We ran r2SCAN+U on CrCoMg<sub>30</sub>O<sub>32</sub> (space group P4/mmm) and found that its in-plane (ab) electron effective mass is 30 m_0. When CuPt<sub>2</sub>Mg<sub>3</sub>La<sub>3</sub> (space group P-62m) is calculated with r2SCAN meta-GGA, the shear modulus of elasticity is 26.1 GPa, the Young's modulus is 69.4 GPa, the ν is 0.33, the ρ<sub>calc</sub> is 7.37 g/cm³, the modulus of hydrostatic compression is 66.9 GPa and the universal anisotropic index is 0.27.